Relaxed structures from a DFT study of B on Ga's site at the threading edge (a-type) dislocation in GaN (P63mc)

They can include metastable forms and reference structures, such as a clean host or a free molecule. Learned potentials proposed many of the starting structures, and made any amorphous part.

The defect in the dipole's cell (BGa339N340, charge +2), relaxed in r2SCAN:
680
Lattice="27.1054 0 -0.0001 1.511 27.6512 -0.0001 0 0 10.3674" pbc="T T T"
Ga 16.191 1.609 0
Ga 12.82 1.769 0.001
Ga 9.425 1.946 0.001
Ga 4.119 4.722 0.002
Ga 7.865 4.745 0.004
Ga 10.047 7.402 0.001
Ga 17.98 9.811 0
Ga 14.917 9.947 0
Ga 11.903 10.134 0.001
Ga 19.528 12.551 0.003
Ga 16.504 12.698 0.003
Ga 13.509 12.901 0.002
Ga 10.536 13.13 0
Ga 21.053 15.27 0.001
Ga 18.062 15.425 0.01
Ga 15.087 15.67 0.007
Ga 12.088 15.868 0.004
Ga 9.054 16.02 0
Ga 19.66 18.111 0.002
Ga 22.433 18.166 0.004
Ga 16.737 18.423 0.026
Ga 13.706 18.61 0.01
Ga 7.512 18.819 -0.001
Ga 10.629 18.751 0.004
Ga 18.862 21.117 0.032
Ga 23.187 21.095 0.02
Ga 15.567 21.3 0.006
Ga 9.117 21.546 -0.001
Ga 12.335 21.455 0.003
Ga 21.025 23.687 0.011
Ga 17.516 23.898 0.015
Ga 14.134 24.085 0.006
Ga 10.803 24.232 0.001
Ga 19.344 26.485 0.004
Ga 26.129 26.647 -0.001
Ga 15.937 26.663 0.005
Ga 12.549 26.843 0.002
Ga 9.172 26.993 -0.001
N 22.735 7.029 1.95
N 17.985 9.827 1.945
N 21.082 9.786 1.942
N 24.173 9.861 1.939
N 14.911 9.961 1.948
N 11.88 10.147 1.947
N 27.212 10.054 1.939
N 3.037 10.374 1.925
N 8.945 10.422 1.928
N 5.99 10.656 1.903
N 19.541 12.586 1.939
N 22.578 12.595 1.931
N 16.516 12.72 1.944
N 25.579 12.788 1.93
N 13.518 12.922 1.946
N 1.438 13.065 1.93
N 10.54 13.14 1.939
N 4.44 13.296 1.926
N 7.532 13.319 1.929
N 21.067 15.346 1.923
N 18.076 15.456 1.94
N 24.01 15.51 1.909
N 26.978 15.779 1.928
N 12.1 15.885 1.945
N 2.888 15.991 1.932
N 9.067 16.036 1.939
N 5.975 16.072 1.935
N 19.655 18.166 1.923
N 22.497 18.357 1.932
N 25.378 18.483 1.915
N 1.29 18.695 1.932
N 4.389 18.803 1.938
N 7.517 18.824 1.943
N 10.634 18.761 1.947
N 26.559 21.332 1.922
N 2.678 21.484 1.942
N 5.901 21.554 1.947
N 19.522 1.518 1.963
N 16.196 1.581 1.966
N 22.851 1.56 1.962
N 12.819 1.746 1.966
N 26.237 1.709 1.962
N 2.554 1.906 1.966
N 9.419 1.929 1.969
N 5.991 2.088 1.975
N 17.884 4.275 1.958
N 21.164 4.259 1.957
N 24.468 4.328 1.957
N 14.589 4.371 1.961
N 0.724 4.486 1.961
N 11.243 4.536 1.965
N 4.165 4.706 1.974
N 7.815 4.729 1.976
N 19.527 7.011 1.951
N 16.326 7.078 1.953
N 25.956 7.141 1.951
N 13.121 7.215 1.956
N 2.098 7.354 1.957
N 9.886 7.412 1.961
N 5.214 7.796 1.964
N 6.779 7.809 1.966
N 15.101 15.695 1.951
N 16.734 18.447 1.962
N 13.706 18.626 1.952
N 23.243 20.917 1.958
N 18.768 21.103 1.971
N 15.518 21.307 1.952
N 9.116 21.542 1.951
N 12.322 21.453 1.954
N 21.026 23.598 1.991
N 24.512 23.802 1.964
N 17.515 23.861 1.979
N 14.131 24.066 1.966
N 27.949 24.068 1.955
N 4.197 24.223 1.956
N 10.804 24.216 1.961
N 7.505 24.272 1.958
N 19.354 26.441 1.975
N 22.708 26.433 1.97
N 15.941 26.631 1.969
N 26.117 26.597 1.963
N 2.435 26.806 1.96
N 12.551 26.819 1.966
N 5.827 26.968 1.964
N 9.176 26.972 1.966
Ga 17.852 0.661 2.592
Ga 21.19 0.653 2.59
Ga 14.474 0.824 2.594
Ga 24.57 0.796 2.589
Ga 0.879 0.992 2.59
Ga 11.085 1.007 2.594
Ga 4.303 1.168 2.59
Ga 7.679 1.173 2.591
Ga 16.221 3.433 2.591
Ga 19.521 3.371 2.589
Ga 22.826 3.41 2.588
Ga 26.174 3.549 2.589
Ga 12.886 3.587 2.592
Ga 2.474 3.743 2.594
Ga 9.502 3.768 2.596
Ga 5.993 3.959 2.597
Ga 17.911 6.12 2.59
Ga 21.135 6.102 2.588
Ga 14.691 6.216 2.59
Ga 24.371 6.169 2.587
Ga 0.523 6.321 2.583
Ga 11.454 6.375 2.586
Ga 3.821 6.524 2.585
Ga 8.172 6.549 2.588
Ga 19.524 8.85 2.591
Ga 16.409 8.921 2.593
Ga 22.651 8.867 2.589
Ga 25.756 8.977 2.589
Ga 13.331 9.06 2.594
Ga 1.697 9.183 2.591
Ga 10.298 9.248 2.595
Ga 4.613 9.556 2.575
Ga 7.382 9.577 2.575
Ga 21.063 11.612 2.591
Ga 17.992 11.66 2.594
Ga 24.134 11.692 2.587
Ga 14.956 11.805 2.594
Ga 27.15 11.9 2.584
Ga 11.956 12.002 2.593
Ga 3.01 12.201 2.585
Ga 8.981 12.25 2.589
Ga 5.992 12.42 2.586
Ga 19.537 14.401 2.597
Ga 22.585 14.404 2.587
Ga 16.517 14.551 2.598
Ga 25.579 14.619 2.578
Ga 13.537 14.771 2.595
Ga 1.444 14.896 2.583
Ga 10.539 14.975 2.591
Ga 4.451 15.105 2.588
Ga 7.515 15.129 2.59
Ga 21.097 17.131 2.591
Ga 18.096 17.26 2.61
Ga 24.029 17.308 2.582
Ga 15.149 17.538 2.605
Ga 26.956 17.609 2.582
Ga 12.126 17.724 2.594
Ga 2.871 17.815 2.585
Ga 5.96 17.895 2.587
Ga 9.061 17.861 2.591
Ga 16.99 20.273 2.608
Ga 25.11 20.282 2.593
Ga 1.124 20.518 2.575
Ga 13.86 20.459 2.592
Ga 4.313 20.631 2.582
Ga 10.692 20.593 2.589
Ga 7.507 20.654 2.586
Ga 22.851 22.824 2.6
Ga 19.162 22.915 2.625
Ga 15.75 23.13 2.601
Ga 26.316 23.142 2.584
Ga 2.564 23.311 2.583
Ga 12.425 23.285 2.592
Ga 5.865 23.387 2.586
Ga 9.141 23.376 2.589
Ga 21.034 25.521 2.596
Ga 17.597 25.71 2.596
Ga 24.448 25.671 2.585
Ga 14.2 25.902 2.594
Ga 27.878 25.901 2.587
Ga 4.164 26.061 2.587
Ga 7.503 26.113 2.589
Ga 10.833 26.057 2.591
B 22.657 19.691 2.65
Ga 19.833 19.812 2.845
N 22.495 19.74 4.041
N 22.826 3.431 4.55
N 26.174 3.577 4.55
N 17.913 6.125 4.543
N 21.13 6.109 4.542
N 14.707 6.217 4.544
N 24.353 6.175 4.54
N 0.462 6.316 4.536
N 11.519 6.364 4.54
N 3.627 6.5 4.53
N 8.37 6.524 4.533
N 19.52 8.842 4.536
N 16.406 8.908 4.537
N 22.648 8.86 4.533
N 13.338 9.041 4.537
N 25.749 8.963 4.53
N 1.68 9.16 4.53
N 10.322 9.223 4.535
N 4.566 9.554 4.5
N 7.435 9.576 4.502
N 17.977 11.637 4.533
N 21.062 11.596 4.529
N 24.145 11.671 4.524
N 14.941 11.78 4.536
N 27.169 11.872 4.525
N 11.944 11.976 4.537
N 3.016 12.188 4.518
N 8.979 12.236 4.523
N 5.995 12.391 4.508
N 19.513 14.362 4.527
N 22.594 14.375 4.516
N 16.493 14.52 4.535
N 25.606 14.582 4.515
N 13.52 14.746 4.539
N 1.458 14.88 4.522
N 10.526 14.958 4.533
N 4.46 15.087 4.522
N 7.507 15.11 4.525
N 21.034 17.045 4.492
N 18.058 17.222 4.533
N 24.04 17.247 4.498
N 15.137 17.519 4.548
N 26.953 17.599 4.522
N 12.115 17.708 4.541
N 2.873 17.804 4.527
N 9.052 17.85 4.535
N 5.957 17.886 4.531
N 25.132 20.318 4.535
N 1.136 20.523 4.531
N 13.841 20.458 4.55
N 4.315 20.635 4.537
N 10.683 20.593 4.544
N 7.503 20.657 4.54
N 26.318 23.179 4.549
N 2.564 23.335 4.547
N 5.864 23.405 4.547
N 27.884 25.944 4.55
N 17.847 0.684 4.56
N 21.192 0.676 4.557
N 24.577 0.838 4.552
N 14.468 0.856 4.557
N 0.885 1.032 4.554
N 11.08 1.04 4.558
N 4.31 1.209 4.561
N 7.672 1.212 4.562
N 19.52 3.387 4.551
N 16.219 3.451 4.552
N 12.887 3.607 4.553
N 2.474 3.773 4.559
N 9.503 3.794 4.562
N 5.993 4.032 4.576
N 16.954 20.28 4.555
N 19.154 22.938 4.589
N 22.87 22.918 4.555
N 15.749 23.15 4.568
N 12.423 23.304 4.556
N 9.139 23.392 4.55
N 21.026 25.541 4.572
N 17.591 25.747 4.562
N 24.461 25.729 4.552
N 14.196 25.935 4.559
N 4.169 26.096 4.552
N 7.502 26.14 4.554
N 10.827 26.087 4.557
N 19.851 19.852 4.663
Ga 23.363 21.091 5.05
Ga 22.453 18.144 5.066
Ga 19.52 1.543 5.181
Ga 16.191 1.609 5.183
Ga 22.853 1.59 5.18
Ga 26.239 1.743 5.179
Ga 12.819 1.772 5.184
Ga 2.551 1.933 5.181
Ga 9.423 1.951 5.183
Ga 5.992 2.114 5.182
Ga 17.884 4.289 5.18
Ga 21.161 4.274 5.178
Ga 24.46 4.345 5.177
Ga 14.596 4.384 5.179
Ga 0.704 4.496 5.178
Ga 11.264 4.541 5.181
Ga 4.127 4.712 5.191
Ga 7.856 4.734 5.193
Ga 19.524 7.011 5.179
Ga 22.721 7.031 5.177
Ga 16.337 7.075 5.179
Ga 25.912 7.139 5.175
Ga 13.167 7.21 5.178
Ga 1.943 7.343 5.177
Ga 10.047 7.401 5.181
Ga 4.799 7.801 5.167
Ga 7.199 7.825 5.171
Ga 17.979 9.809 5.182
Ga 21.078 9.772 5.181
Ga 24.168 9.846 5.179
Ga 14.913 9.943 5.183
Ga 27.198 10.039 5.179
Ga 11.9 10.132 5.184
Ga 3.007 10.385 5.179
Ga 8.982 10.433 5.183
Ga 5.993 10.624 5.179
Ga 19.527 12.549 5.184
Ga 22.585 12.565 5.178
Ga 16.499 12.689 5.186
Ga 25.597 12.756 5.174
Ga 13.507 12.898 5.184
Ga 1.448 13.055 5.175
Ga 10.534 13.13 5.183
Ga 4.453 13.281 5.18
Ga 7.523 13.304 5.183
Ga 21.051 15.275 5.178
Ga 18.046 15.412 5.191
Ga 24.04 15.451 5.175
Ga 15.081 15.666 5.188
Ga 26.992 15.76 5.17
Ga 12.085 15.866 5.186
Ga 2.902 15.977 5.177
Ga 9.054 16.022 5.184
Ga 5.976 16.063 5.181
Ga 19.61 18.092 5.215
Ga 16.714 18.431 5.19
Ga 25.365 18.475 5.162
Ga 13.689 18.612 5.191
Ga 1.293 18.687 5.175
Ga 4.389 18.8 5.179
Ga 7.512 18.821 5.182
Ga 10.622 18.753 5.186
Ga 18.641 21.127 5.212
Ga 15.472 21.315 5.194
Ga 26.601 21.354 5.181
Ga 2.691 21.496 5.176
Ga 9.109 21.549 5.183
Ga 12.301 21.46 5.187
Ga 5.902 21.563 5.18
Ga 21.01 23.657 5.199
Ga 17.497 23.914 5.198
Ga 24.547 23.895 5.18
Ga 14.119 24.099 5.19
Ga 27.961 24.112 5.178
Ga 4.202 24.249 5.179
Ga 10.797 24.238 5.185
Ga 7.504 24.291 5.181
Ga 19.342 26.48 5.185
Ga 22.713 26.472 5.181
Ga 15.931 26.67 5.188
Ga 26.132 26.651 5.179
Ga 2.442 26.844 5.18
Ga 12.544 26.85 5.186
Ga 5.832 26.995 5.181
Ga 9.171 26.996 5.183
N 22.459 18.14 7.006
N 23.41 21.14 7.026
N 19.52 1.522 7.147
N 16.194 1.584 7.149
N 22.852 1.564 7.146
N 12.817 1.748 7.149
N 26.241 1.716 7.145
N 2.555 1.907 7.148
N 17.883 4.276 7.142
N 21.164 4.26 7.14
N 24.469 4.329 7.141
N 14.588 4.372 7.144
N 0.726 4.489 7.146
N 11.241 4.537 7.15
N 19.526 7.009 7.134
N 22.735 7.028 7.133
N 16.324 7.076 7.136
N 25.958 7.14 7.133
N 13.119 7.214 7.138
N 2.098 7.356 7.131
N 9.886 7.414 7.135
N 5.208 7.794 7.115
N 6.786 7.808 7.117
N 17.981 9.819 7.128
N 21.081 9.78 7.125
N 24.174 9.857 7.122
N 14.909 9.957 7.131
N 11.879 10.147 7.129
N 27.214 10.052 7.122
N 3.037 10.374 7.105
N 8.944 10.421 7.109
N 5.99 10.653 7.092
N 19.532 12.566 7.12
N 22.578 12.581 7.113
N 16.509 12.709 7.128
N 25.583 12.779 7.115
N 13.515 12.92 7.13
N 1.438 13.066 7.113
N 10.538 13.139 7.122
N 4.44 13.295 7.111
N 7.531 13.318 7.113
N 21.046 15.293 7.103
N 18.055 15.433 7.127
N 24.019 15.483 7.109
N 15.093 15.691 7.134
N 26.975 15.783 7.111
N 12.095 15.884 7.128
N 2.888 15.991 7.116
N 9.064 16.035 7.123
N 5.974 16.071 7.12
N 19.592 18.078 7.134
N 16.707 18.449 7.14
N 25.359 18.498 7.105
N 13.69 18.628 7.135
N 1.286 18.697 7.116
N 4.386 18.803 7.123
N 7.514 18.824 7.127
N 10.627 18.762 7.13
N 26.584 21.346 7.135
N 2.683 21.485 7.13
N 9.111 21.543 7.136
N 12.306 21.456 7.141
N 5.901 21.555 7.133
N 24.546 23.871 7.148
N 27.957 24.08 7.138
N 4.199 24.225 7.14
N 10.802 24.218 7.145
N 7.505 24.273 7.142
N 26.129 26.619 7.145
N 2.438 26.811 7.144
N 12.548 26.821 7.149
N 5.828 26.97 7.148
N 9.175 26.973 7.15
N 9.419 1.929 7.151
N 5.991 2.09 7.158
N 4.165 4.704 7.16
N 7.815 4.728 7.162
N 18.586 21.161 7.161
N 15.475 21.312 7.152
N 21.023 23.613 7.175
N 17.501 23.885 7.164
N 14.125 24.072 7.151
N 19.349 26.449 7.157
N 22.709 26.443 7.153
N 15.936 26.638 7.153
Ga 24.008 17.3 7.736
Ga 19.799 19.862 7.71
Ga 22.207 19.884 7.681
Ga 25.084 20.317 7.74
Ga 17.85 0.667 7.775
Ga 21.189 0.66 7.773
Ga 14.472 0.829 7.778
Ga 24.576 0.809 7.773
Ga 0.881 0.994 7.775
Ga 11.084 1.007 7.779
Ga 4.303 1.168 7.775
Ga 7.679 1.173 7.776
Ga 16.221 3.435 7.775
Ga 19.52 3.374 7.773
Ga 22.826 3.413 7.772
Ga 12.886 3.588 7.777
Ga 26.176 3.553 7.774
Ga 2.472 3.739 7.782
Ga 9.504 3.764 7.785
Ga 5.993 3.958 7.79
Ga 17.911 6.12 7.774
Ga 21.135 6.102 7.772
Ga 14.69 6.216 7.774
Ga 24.371 6.169 7.771
Ga 0.521 6.322 7.774
Ga 11.457 6.375 7.777
Ga 3.794 6.509 7.787
Ga 8.198 6.535 7.79
Ga 19.522 8.847 7.775
Ga 16.406 8.917 7.777
Ga 22.651 8.865 7.773
Ga 25.757 8.976 7.774
Ga 13.329 9.058 7.779
Ga 1.697 9.184 7.78
Ga 10.299 9.25 7.784
Ga 4.607 9.571 7.788
Ga 7.386 9.591 7.79
Ga 17.985 11.649 7.778
Ga 21.061 11.605 7.774
Ga 24.136 11.686 7.77
Ga 14.95 11.8 7.779
Ga 27.152 11.896 7.77
Ga 11.953 12.001 7.777
Ga 3.008 12.204 7.773
Ga 8.981 12.251 7.778
Ga 5.992 12.421 7.779
Ga 19.518 14.375 7.778
Ga 22.582 14.389 7.767
Ga 16.501 14.537 7.782
Ga 25.586 14.61 7.764
Ga 13.53 14.769 7.778
Ga 1.442 14.9 7.766
Ga 10.536 14.975 7.776
Ga 4.45 15.105 7.773
Ga 7.513 15.128 7.776
Ga 21.06 17.066 7.767
Ga 18.043 17.236 7.797
Ga 15.131 17.537 7.781
Ga 26.943 17.618 7.759
Ga 12.117 17.722 7.778
Ga 2.866 17.816 7.768
Ga 5.957 17.895 7.772
Ga 9.056 17.861 7.775
Ga 16.945 20.273 7.806
Ga 1.128 20.518 7.768
Ga 13.84 20.46 7.783
Ga 4.313 20.631 7.769
Ga 10.685 20.593 7.776
Ga 7.504 20.654 7.772
Ga 19.142 22.93 7.797
Ga 22.895 22.91 7.756
Ga 15.745 23.135 7.78
Ga 26.323 23.161 7.766
Ga 2.566 23.314 7.767
Ga 12.422 23.287 7.776
Ga 5.865 23.387 7.77
Ga 9.14 23.377 7.773
Ga 21.028 25.534 7.773
Ga 17.592 25.723 7.782
Ga 24.463 25.711 7.773
Ga 14.198 25.905 7.78
Ga 27.882 25.909 7.772
Ga 4.165 26.063 7.772
Ga 7.503 26.114 7.773
Ga 10.832 26.058 7.776
N 21.802 19.883 9.629
N 17.846 0.687 9.743
N 21.193 0.681 9.741
N 24.577 0.835 9.738
N 14.471 0.851 9.742
N 0.882 1.026 9.739
N 11.083 1.034 9.743
N 4.309 1.206 9.745
N 7.673 1.208 9.747
N 19.52 3.388 9.735
N 22.826 3.432 9.733
N 16.219 3.45 9.736
N 12.89 3.605 9.738
N 26.172 3.575 9.734
N 2.468 3.764 9.745
N 9.51 3.784 9.748
N 17.914 6.125 9.727
N 21.129 6.109 9.726
N 14.712 6.217 9.728
N 24.349 6.176 9.724
N 0.45 6.319 9.723
N 11.532 6.367 9.727
N 3.569 6.491 9.71
N 8.431 6.514 9.712
N 19.52 8.844 9.72
N 16.409 8.909 9.721
N 22.646 8.861 9.717
N 13.345 9.043 9.721
N 25.744 8.966 9.714
N 1.666 9.163 9.715
N 10.334 9.224 9.72
N 4.544 9.536 9.691
N 7.455 9.556 9.693
N 17.978 11.64 9.718
N 21.062 11.599 9.713
N 24.144 11.675 9.709
N 14.946 11.787 9.721
N 27.16 11.882 9.71
N 11.948 11.98 9.721
N 3.009 12.19 9.704
N 8.983 12.236 9.709
N 5.994 12.375 9.697
N 19.516 14.365 9.711
N 22.592 14.377 9.698
N 16.505 14.535 9.721
N 25.59 14.604 9.703
N 13.527 14.751 9.723
N 1.449 14.887 9.705
N 10.53 14.96 9.717
N 4.458 15.083 9.706
N 7.506 15.106 9.71
N 21.069 17.043 9.698
N 18.1 17.257 9.727
N 23.976 17.313 9.678
N 15.161 17.525 9.73
N 26.925 17.609 9.701
N 12.128 17.711 9.726
N 2.86 17.805 9.711
N 5.954 17.886 9.715
N 9.055 17.85 9.72
N 20.236 19.87 9.665
N 24.915 20.307 9.707
N 13.905 20.455 9.741
N 28.178 20.517 9.723
N 4.295 20.634 9.723
N 10.703 20.592 9.732
N 7.503 20.656 9.726
N 22.852 22.909 9.748
N 15.776 23.136 9.748
N 26.295 23.168 9.731
N 2.554 23.329 9.73
N 12.435 23.298 9.74
N 5.861 23.402 9.731
N 9.142 23.389 9.734
N 24.457 25.727 9.743
N 14.203 25.924 9.744
N 27.878 25.934 9.736
N 4.166 26.091 9.737
N 7.502 26.137 9.738
N 10.83 26.082 9.741
N 5.993 4.027 9.762
N 17.143 20.26 9.763
N 19.202 22.933 9.767
N 21.029 25.558 9.752
N 17.601 25.736 9.75
Ga 4.883 7.715 10.28
Ga 7.116 7.736 10.284
Ga 24.02 15.479 10.343
Ga 25.34 18.481 10.346
Ga 26.501 21.334 10.342
Ga 19.52 1.545 10.365
Ga 22.854 1.591 10.364
Ga 26.238 1.741 10.364
Ga 2.549 1.928 10.366
Ga 5.992 2.115 10.366
Ga 17.884 4.289 10.364
Ga 21.161 4.274 10.362
Ga 24.46 4.345 10.361
Ga 14.597 4.385 10.363
Ga 0.702 4.498 10.36
Ga 11.266 4.543 10.362
Ga 19.524 7.012 10.363
Ga 22.719 7.032 10.361
Ga 16.339 7.077 10.363
Ga 25.907 7.141 10.359
Ga 13.172 7.211 10.362
Ga 1.942 7.347 10.365
Ga 21.077 9.774 10.364
Ga 24.166 9.85 10.363
Ga 27.192 10.044 10.363
Ga 3.009 10.377 10.361
Ga 8.978 10.423 10.365
Ga 5.992 10.585 10.353
Ga 22.584 12.568 10.363
Ga 25.589 12.769 10.358
Ga 1.446 13.058 10.359
Ga 4.453 13.272 10.363
Ga 7.521 13.295 10.366
Ga 26.987 15.768 10.356
Ga 2.899 15.976 10.361
Ga 5.974 16.061 10.364
Ga 1.277 18.683 10.36
Ga 4.382 18.798 10.363
Ga 2.658 21.491 10.359
Ga 5.894 21.56 10.363
Ga 24.535 23.885 10.364
Ga 27.949 24.098 10.363
Ga 4.197 24.243 10.363
Ga 7.504 24.287 10.365
Ga 22.714 26.479 10.366
Ga 2.438 26.838 10.365
Ga 5.831 26.991 10.365
